First-principles data

[ωB97X-D3(BJ)] gaseous AlCl(NMe2)2⁺, doublet, cation of: chlorobis(dimethylamido)aluminium: lowest Hirshfeld spin population on one dimethylamido ligand = 0.02, highest Hirshfeld spin population on one dimethylamido ligand = 0.94
[ωB97X-D3(BJ)] gaseous HfCl(NMe2)3⁺, doublet, cation of: chlorotris(dimethylamido)hafnium: lowest Hirshfeld spin population on one dimethylamido ligand = 0.01, highest Hirshfeld spin population on one dimethylamido ligand = 0.91
[ωB97X-D3(BJ)] gaseous SiH(NMe2)3⁺, doublet, cation of: tris(dimethylamino)silane (3DMAS): lowest Hirshfeld spin population on one dimethylamido ligand = 0.00, highest Hirshfeld spin population on one dimethylamido ligand = 0.52
[ωB97X-D3(BJ)] gaseous Sn(tBu)(NMe2)3⁺, doublet, cation of: (tert-butyl)tris(dimethylamido)tin: lowest Hirshfeld spin population on one dimethylamido ligand = 0.00, highest Hirshfeld spin population on one dimethylamido ligand = 0.96